Bi2PbS4 (R-3m, rhombohedral) | HSE06 with spin-orbit coupling | calculated VBM–CBM gap: 0.71 eV